DFT results

Compound; Symmetry; Case; Functional; Remark; Maximum zone-center phonon frequency (no LO-TO splitting) [cm⁻¹]
HgZn5S4Te2; #146; under +1.5% shear between [11-20] and [0001]; PET-OMAD-S (machine-learned potential); without LO-TO splitting; 316
Zr2TiCu; #123; -; DFT (PBEsol); without LO-TO splitting; 239
In6AlAs6Sb; #160; same cell size and shape as In6AlP6Sb; MACE-MPA-0 (machine-learned potential); without LO-TO splitting; 358
La2Ag2O5; C2/m; -4.5% biaxial strain in the (100) plane, other dimensions held; SevenNet-l3i5 (machine-learned potential); without LO-TO splitting; 636
Sr3Sc2Ag2O5Se2; #139; -; r2SCAN meta-GGA; without LO-TO splitting; 755
In3GaAl2P6; #115; -; PET-OMAD-S+D3(BJ) (machine-learned potential); without LO-TO splitting; 447
MgAgZn2; #123; -; vdW-DF-cx; without LO-TO splitting; 292
CoBiSe; #31; -; HSE06 hybrid DFT; without LO-TO splitting; 280
Ru2NiAl3; #123; -; DFT-LDA; without LO-TO splitting; 374
CdZn3TeSSe2; #38; -; Stillinger-Weber (force field); without LO-TO splitting; 403
Cu2HgSiSeS2Te; #8; [100] axis strained uniaxially by -1%; DFT (PBEsol); without LO-TO splitting; 444
CaNiF6; #148; [1-100] axis strained uniaxially by +4.5%; DFT (PBEsol); without LO-TO splitting; 625
WNi3Mg2; #123; -; SevenNet-0 (machine-learned potential); "doubtful: it relaxed to a cell whose proportions differ from the given one's by over 8%; without LO-TO splitting"; 281
BFCl2; Cmcm; at 3 GPa; HSE06+D3; without LO-TO splitting; 1276
NbS2F2; #2; at 1 GPa; r2SCAN+D3(BJ); without LO-TO splitting; 597
La4Ga2Sn3Ge3; C2; -; PET-OMAD-S (machine-learned potential); without LO-TO splitting; 228